{"compound": "low-density amorphous InGaZnO4 (4.75 g/cm³)", "system": "H atom (neighbours In at 1.74 Å (which has 4 O); nearest O at 2.83 and 2.86 Å) at interstitial H (charge -1; as H on metal; nearest metals In at 1.7 Å, In at 3.0 Å, Ga at 3.2 Å, In at 3.3 Å and Zn at 3.6 Å)", "method": "LAK on r2SCAN geometries", "remark": "such values missed their lab check, which had only other elements; a learned potential made the glass; usually not the lowest form at this charge", "quadrupole coupling C_Q of ²H [MHz]": 0.059, "field-gradient asymmetry η": 0.08}